Cu2InGaO4 (#10), neutral O vacancy (next to 1 Cu, 1 Ga and 2 In), 32-atom supercell by PBEsol => avg. 1NN radial relaxation around the defect (+ outward, − inward) -0.150 Å, greatest distance moved by any host atom 0.459 Å
InAlAsSb (#160), neutral antisite In on the Al sublattice, 28-atom supercell by PBE => avg. 1NN radial relaxation around the defect (+ outward, − inward) 0.150 Å, greatest distance moved by any host atom 0.164 Å
Ti2NbAlC2 (#156), neutral Ti vacancy (site 1 of 4), 48-atom supercell by PBE => avg. 1NN radial relaxation around the defect (+ outward, − inward) 0.046 Å, greatest distance moved by any host atom 0.052 Å
GaAl5N4As2 (P3m1), neutral N vacancy (site 3 of 4), 36-atom cell by PBE => avg. 1NN radial relaxation around the defect (+ outward, − inward) -0.216 Å, greatest distance moved by any host atom 0.716 Å
GaAlAsSb (R3m), neutral Al-on-As antisite, 28-atom cell by PBE => avg. 1NN radial relaxation around the defect (+ outward, − inward) 0.013 Å, greatest distance moved by any host atom 0.090 Å
NiCuSb2 (#164), neutral Sb vacancy, 36-atom supercell by r²SCAN => avg. 1NN radial relaxation around the defect (+ outward, − inward) 0.127 Å, greatest distance moved by any host atom 0.180 Å
MgZnO2 (#8), neutral O vacancy (site 2 of 6), 36-atom supercell by PBEsol => avg. 1NN radial relaxation around the defect (+ outward, − inward) -0.044 Å, greatest distance moved by any host atom 0.289 Å
In2SeS (#187), neutral Se vacancy, 32-atom supercell by PBE+D3(BJ) => avg. 1NN radial relaxation around the defect (+ outward, − inward) -0.273 Å, greatest distance moved by any host atom 0.279 Å
rock-salt NaCl (Fm-3m), neutral Na vacancy, 32-atom cell by PBE => avg. 1NN radial relaxation around the defect (+ outward, − inward) 0.098 Å, greatest distance moved by any host atom 0.100 Å
Mg2GaAl3O8 (R-3m), neutral O vacancy (next to 3 Al and 1 Mg), 28-atom cell by r²SCAN => avg. 1NN radial relaxation around the defect (+ outward, − inward) -0.036 Å, greatest distance moved by any host atom 0.140 Å
ZrSnS4 (P-3m1), neutral S-on-Sn antisite, 24-atom cell by PBE+D3(BJ) => avg. 1NN radial relaxation around the defect (+ outward, − inward) -0.092 Å, greatest distance moved by any host atom 0.094 Å
ScInAlN3 (#156), neutral antisite Sc on the Al sublattice, 24-atom simulation cell, -1.5% equibiaxial strain parallel to (0001) by PBEsol => avg. 1NN radial relaxation around the defect (+ outward, − inward) 0.069 Å, greatest distance moved by any host atom 0.087 Å
rutile CrO2 (#136), neutral O vacancy, 24-atom supercell by PBE => avg. 1NN radial relaxation around the defect (+ outward, − inward) 0.204 Å, greatest distance moved by any host atom 0.301 Å
half-Heusler TiPtSn, neutral Sn vacancy, 24-atom supercell by r²SCAN => avg. 1NN radial relaxation around the defect (+ outward, − inward) 0.005 Å, greatest distance moved by any host atom 0.025 Å
SnGe2SiO8 (#12), neutral O vacancy (next to 2 Ge and 1 Si), 36-atom supercell by LDA => avg. 1NN radial relaxation around the defect (+ outward, − inward) 0.037 Å, greatest distance moved by any host atom 0.441 Å
MoVSTe3 (#156), neutral antisite Mo on the vanadium sublattice, 24-atom supercell by PBE+D3(BJ) => avg. 1NN radial relaxation around the defect (+ outward, − inward) 0.039 Å, greatest distance moved by any host atom 0.039 Å
In3GaSe4 (#156), neutral Se vacancy (site 3 of 4), 32-atom supercell by PBE+D3(BJ) => avg. 1NN radial relaxation around the defect (+ outward, − inward) -0.277 Å, greatest distance moved by any host atom 0.283 Å
K3BaSe2Cl (#123), neutral Cl vacancy, 28-atom supercell by PBEsol => avg. 1NN radial relaxation around the defect (+ outward, − inward) 0.082 Å, greatest distance moved by any host atom 0.100 Å
TaNb3AsP3 (#25), neutral antisite Ta on the Nb sublattice (next to 2 As and 4 P), 32-atom supercell by r²SCAN => avg. 1NN radial relaxation around the defect (+ outward, − inward) -0.004 Å, greatest distance moved by any host atom 0.005 Å
MgZnSSe (#156), neutral Zn vacancy, 36-atom supercell by PBEsol => avg. 1NN radial relaxation around the defect (+ outward, − inward) 0.017 Å, greatest distance moved by any host atom 0.360 Å
HfSnS3Se (#156), neutral S vacancy (site 2 of 3), 24-atom supercell by r²SCAN+D3(BJ) => avg. 1NN radial relaxation around the defect (+ outward, − inward) 0.069 Å, greatest distance moved by any host atom 0.069 Å
TaWSSe3 (P3m1), neutral Ta vacancy, 24-atom cell by r²SCAN+D3(BJ) => avg. 1NN radial relaxation around the defect (+ outward, − inward) 0.020 Å, greatest distance moved by any host atom 0.099 Å
B3PSb2 (#156), neutral Sb vacancy (site 1 of 2), biaxial ε_∥ = +1% in (0001) ({111} in cubic indices), 54 atoms/cell by PBEsol => avg. 1NN radial relaxation around the defect (+ outward, − inward) 0.037 Å, greatest distance moved by any host atom 0.221 Å
Ge5SnN8 (Pm), neutral N vacancy (site 5 of 8), 28-atom cell by PBE => avg. 1NN radial relaxation around the defect (+ outward, − inward) -0.117 Å, greatest distance moved by any host atom 0.158 Å
CaRuN2 (#160), neutral Ca vacancy, 28-atom supercell by PBE => avg. 1NN radial relaxation around the defect (+ outward, − inward) -0.111 Å, greatest distance moved by any host atom 0.344 Å
SiGe (P3m1), neutral Si vacancy (site 3 of 6), 36-atom cell by PBEsol => avg. 1NN radial relaxation around the defect (+ outward, − inward) -0.561 Å, greatest distance moved by any host atom 1.931 Å
Sn3Si5 (#38), neutral Si vacancy (site 1 of 4), 32-atom supercell by PBEsol => avg. 1NN radial relaxation around the defect (+ outward, − inward) -0.350 Å, greatest distance moved by any host atom 0.549 Å
MgGaAlO4 (#74), neutral Al vacancy, 28-atom supercell by PBEsol => avg. 1NN radial relaxation around the defect (+ outward, − inward) 0.244 Å, greatest distance moved by any host atom 0.273 Å
SnSi4C3Ge2 (#8), neutral C vacancy (next to 4 Si), 30-atom supercell by PBEsol => avg. 1NN radial relaxation around the defect (+ outward, − inward) -0.219 Å, greatest distance moved by any host atom 1.443 Å
Ru2CoNi3Al6 (#65), neutral antisite Al on the Ni sublattice (8-fold site), 36-atom supercell by PBE => avg. 1NN radial relaxation around the defect (+ outward, − inward) 0.111 Å, greatest distance moved by any host atom 0.120 Å
GeC (#160), neutral C vacancy (site 5 of 5), 30-atom supercell by PBEsol => avg. 1NN radial relaxation around the defect (+ outward, − inward) -0.070 Å, greatest distance moved by any host atom 0.114 Å
ZrTi3N4 (#221), neutral Zr vacancy, 32-atom supercell by PBEsol => avg. 1NN radial relaxation around the defect (+ outward, − inward) -0.026 Å, greatest distance moved by any host atom 0.109 Å